{"compound": "process that consumes IrH(CO)4(g) and 4 H2O(g) and evolves 4 CO2(g) and 9/2 H2(g) per atom of solid iridium deposited", "method": "optB88-vdW//rev-vdW-DF2", "remark": "this method missed its lab check, putting depositions too far uphill", "ZPE-uncorrected reaction energy (electronic energies only) [eV]": -0.54, "free energy change of the reaction at 200 °C, 1 bar of each gas [eV]": -2.71, "free energy change of the reaction at 300 °C, 1 bar of each gas [eV]": -3.01, "free energy change of the reaction at 400 °C, 1 bar of each gas [eV]": -3.33}
{"compound": "Mo(s) formation from MoO2F2(g) and 3 CH3CH(CH3)OH(g) with 3 CH3C(CH3)O(g), 2 H2O(g) and 2 HF(g) as by-products", "method": "optB88-vdW//rev-vdW-DF2", "remark": "this method missed its lab check, putting depositions too far uphill", "ZPE-uncorrected reaction energy (electronic energies only) [eV]": 2.86, "free energy change of the reaction at 200 °C, 1 bar of each gas [eV]": 0.36, "free energy change of the reaction at 300 °C, 1 bar of each gas [eV]": -0.11, "free energy change of the reaction at 400 °C, 1 bar of each gas [eV]": -0.58}
{"compound": "reaction Rh(cod)Cp(g) + 1/4 CH3CH2OH(g) → Rh(s) + cod(g) + CpH(g) + 1/4 CH2CO(g)", "system": "cod: 1,5-cyclooctadiene", "method": "optB88-vdW//rev-vdW-DF2", "remark": "this method missed its lab check, putting depositions too far uphill", "ZPE-uncorrected reaction energy (electronic energies only) [eV]": 0.70, "free energy change of the reaction at 200 °C, 1 bar of each gas [eV]": -0.28, "free energy change of the reaction at 300 °C, 1 bar of each gas [eV]": -0.48, "free energy change of the reaction at 400 °C, 1 bar of each gas [eV]": -0.66}
{"compound": "the reaction TaI5(g) + 2 SiHCl3(g) + 9/2 H2(g) → TaSi2(s) + 6 HCl(g) + 5 HI(g)", "method": "rev-vdW-DF2", "remark": "this method missed its lab check, putting depositions too far uphill", "ZPE-uncorrected reaction energy (electronic energies only) [eV]": 6.41, "free energy change of the reaction at 200 °C, 1 bar of each gas [eV]": 3.83, "free energy change of the reaction at 300 °C, 1 bar of each gas [eV]": 3.33, "free energy change of the reaction at 400 °C, 1 bar of each gas [eV]": 2.83}
{"compound": "the reaction 3 MoCl4(g) + SiCl4(g) + 8 H2(g) → Mo3Si(s) + 16 HCl(g)", "method": "rev-vdW-DF2", "remark": "this method missed its lab check, putting depositions too far uphill", "ZPE-uncorrected reaction energy (electronic energies only) [eV]": 3.12, "free energy change of the reaction at 200 °C, 1 bar of each gas [eV]": 0.63, "free energy change of the reaction at 300 °C, 1 bar of each gas [eV]": 0.09, "free energy change of the reaction at 400 °C, 1 bar of each gas [eV]": -0.43}
{"compound": "reaction Ru(C6H6)(chd)(g) + 12 O2(g) → Ru(s) + 12 CO2(g) + 7 H2(g)", "system": "chd: 1,3-cyclohexadiene", "method": "r2SCAN+rVV10//rev-vdW-DF2", "remark": "this method missed its lab check, putting depositions too far uphill", "ZPE-uncorrected reaction energy (electronic energies only) [eV]": -47.15, "free energy change of the reaction at 200 °C, 1 bar of each gas [eV]": -51.28, "free energy change of the reaction at 300 °C, 1 bar of each gas [eV]": -51.95, "free energy change of the reaction at 400 °C, 1 bar of each gas [eV]": -52.65}
{"compound": "reaction 1/2 [NiCl2]2(g) + 1/2 SiH2Cl2(g) → Ni(s) + 1/2 SiCl4(g) + HCl(g)", "method": "rev-vdW-DF2", "remark": "this method missed its lab check, putting depositions too far uphill", "ZPE-uncorrected reaction energy (electronic energies only) [eV]": -1.67, "free energy change of the reaction at 200 °C, 1 bar of each gas [eV]": -1.74, "free energy change of the reaction at 300 °C, 1 bar of each gas [eV]": -1.75, "free energy change of the reaction at 400 °C, 1 bar of each gas [eV]": -1.77}
{"compound": "reaction 5/13 Al3Ta(s) + AlH(CH3)2(g) → 7/13 Al4C3(s) + 5/13 TaC(s) + 7/2 H2(g)", "method": "optB88-vdW//rev-vdW-DF2", "remark": "this method missed its lab check, putting depositions too far uphill", "ZPE-uncorrected reaction energy (electronic energies only) [eV]": -0.63, "free energy change of the reaction at 200 °C, 1 bar of each gas [eV]": -2.07, "free energy change of the reaction at 300 °C, 1 bar of each gas [eV]": -2.26, "free energy change of the reaction at 400 °C, 1 bar of each gas [eV]": -2.46}